a free-standing (001) film of 8 cation layers cut from polar orthorhombic (Pca21) ZrO2, polar axis c, 1×2 cell, with 1 × (O²⁻ added on the positive face and O²⁻ taken off on the negative face) per 53 Å² cell by one-shot HSE06 on r2SCAN+rVV10 orbitals and geometries (remark: not checked against measurements; rough, as the bare film leaves this phase) → (E − E_bare)/N for N charge pairs placed on the film's surfaces 2.825 eV
substrate-free HfO₂ film with a thickness of 3 cation layers, cut parallel to the (111) plane of the polar Pca21 crystal, polar axis c, with 4 H2O taken up on each face per 45 Å² cell by r2SCAN on r2SCAN+rVV10 geometries (remark: the same calculation in r2SCAN+rVV10 missed its lab check; includes the effect of the field from its faces' net charge) → total-energy change on adsorption per H₂O added to the pristine slab (negative if stabilizing) -1.188 eV
substrate-free Hf₀.₅Zr₀.₅O₂ film with a thickness of 6 cation layers, cut parallel to the (001) plane of the polar Pca21 crystal, polar axis c, Hf and Zr in alternate planes, with 2 × (OH⁻ added on the positive face and H⁺ added on the negative face) per 26 Å² cell, faces named by its polarization as cut by LDA on r2SCAN+rVV10 geometries (remark: not checked against measurements; the film left that phase as it relaxed, and what it became depends on the search; rough, as the bare film leaves this phase) → adsorption energy ΔE_ads of H₂O on the bare slab, normalized per pair of surface charges added (negative if stabilizing) -2.792 eV